DFT results

crystal; space group; system; method; atomic spin population (Voronoi partitioning) [electrons]
β-gallia; C2/m, No. 12; Fe_Ga–H_i complex, charge 0, spin 2, on the Ga site with 6 O at a mean 2.00 Å, about C1 symmetry, nucleus: O with 3 Ga at 1.84 to 2.03 Å and 1 Fe at 2.17 Å, 2.17 Å from the atom with the most spin; r²SCAN on HSE06 geometries; 0.045